DFT results

compound, symmetry, case, method, result, observed
CuGaSe2, I41/amd, -, DFT (PBEsol), crystal density 6.797 g/cm^3; average distance from each atom to its closest neighbor 2.603 Å; lattice parameter a 5.205 Å; cell parameter along the c axis 10.50 Å; smallest separation between any copper atom and another atom 2.603 Å, "CuGaSe2 (chalcopyrite, I-42d): density 5.57 g/cm³ (298 K)"
monoclinic ScAl₂N₃, Cm, -, DFT (PBE), crystal density 3.303 g/cm^3; average distance from each atom to its closest neighbor 1.932 Å; lattice parameter a 11.63 Å; lattice parameter b 3.257 Å; cell parameter along the c axis 7.643 Å; cell angle beta (conventional cell) 101.9 °, -
tetragonal Ca₂TiZrO₆, P4/mmm, -, DFT (r2SCAN), crystal density 4.121 g/cm^3; average distance from each atom to its closest neighbor 2.127 Å; lattice parameter a 5.625 Å; cell parameter along the c axis 4.014 Å; mean Ca-site bond distance (CN = 12) 2.822 Å, -
InB2AlN4, P3m1, -, DFT (PBEsol), crystal density 4.933 g/cm^3; average distance from each atom to its closest neighbor 1.672 Å; lattice parameter a 2.938 Å; cell parameter along the c axis 9.885 Å; mean B-site bond distance (CN = 4) 1.704 Å, -
Ge2C3, R3m, -, rVV10, crystal density 5.199 g/cm^3; average distance from each atom to its closest neighbor 1.804 Å; lattice parameter a 2.922 Å; cell parameter along the c axis 46.97 Å; mean first-shell distance ⟨R⟩ for the Ge site 2.005 Å, -
PtSeTe, P-3m1, P-3m1 order with 25% unlike pairs, r2SCAN+D3(BJ), crystal density 9.805 g/cm^3; average distance from each atom to its closest neighbor 2.607 Å; lattice parameter a 3.899 Å; cell parameter along the c axis 20.67 Å, -
TiMoCo6, P4/mmm, -, DFT (PBEsol), crystal density 9.326 g/cm^3; average distance from each atom to its closest neighbor 2.490 Å; lattice parameter a 4.998 Å; cell parameter along the c axis 3.545 Å; mean Ti-site bond distance (CN = 12) 2.507 Å, -
trigonal Ti₂WMoS₈, P3m1, -, PBE+D3(BJ), crystal density 4.922 g/cm^3; average distance from each atom to its closest neighbor 2.411 Å; lattice parameter a 3.218 Å; mean Ti-site bond distance (CN = 6) 2.405 Å, -
rhombohedral Al₅P₂As₂Sb, R3m, -, DFT (PBEsol), crystal density 3.372 g/cm^3; average distance from each atom to its closest neighbor 2.432 Å; lattice parameter a 4.021 Å; cell parameter along the c axis 49.42 Å; mean Al-site bond distance (CN = 4) 2.468 Å, -
Au4InAg, R3, -, DFT (PBEsol), crystal density 16.06 g/cm^3; average distance from each atom to its closest neighbor 2.885 Å; lattice parameter a 5.016 Å; cell parameter along the c axis 14.38 Å; mean Ag-site bond distance (CN = 16) 3.208 Å, -
ScYAl2N4, Pm, -, DFT (PBE), crystal density 3.875 g/cm^3; average distance from each atom to its closest neighbor 1.967 Å; lattice parameter a 5.087 Å; lattice parameter b 3.368 Å; cell parameter along the c axis 6.099 Å; cell angle beta (conventional cell) 90.70 °, -
orthorhombic Ge₃S₂Se, Immm, -, DFT (PBEsol), crystal density 5.030 g/cm^3; average distance from each atom to its closest neighbor 2.678 Å; lattice parameter a 3.826 Å; lattice parameter b 5.423 Å; cell parameter along the c axis 11.48 Å; mean Ge-site bond distance (CN = 6) 2.709 Å, -
cubic tin monoxide (SnO), F4̄3m, -, DFT (PBEsol), crystal density 5.754 g/cm^3; average distance from each atom to its closest neighbor 2.328 Å; lattice parameter a 5.377 Å; mean Sn-site bond distance (CN = 4) 2.328 Å, "SnO (tetragonal, P4/nmm): density 6.45 g/cm³ (298 K)"
MnRh, Pm-3m, -, DFT (PBEsol), crystal density 9.736 g/cm^3; average distance from each atom to its closest neighbor 2.596 Å; lattice parameter a 2.997 Å; mean Mn-site bond distance (CN = 8) 2.596 Å, "a = 3.044 Å (β, CsCl type)"
trigonal Hg₄Se₃Te, P3m1, -, DFT (r2SCAN), crystal density 7.772 g/cm^3; average distance from each atom to its closest neighbor 2.703 Å; lattice parameter a 4.447 Å; cell parameter along the c axis 14.56 Å; mean Hg-site bond distance (CN = 4) 2.727 Å, -
trigonal Al₂AsP, P3m1, ordered P3m1 structure with 33% unlike-atom pairs, DFT (LDA), crystal density 3.118 g/cm^3; average distance from each atom to its closest neighbor 2.383 Å; lattice parameter a 3.920 Å; cell parameter along the c axis 19.20 Å, -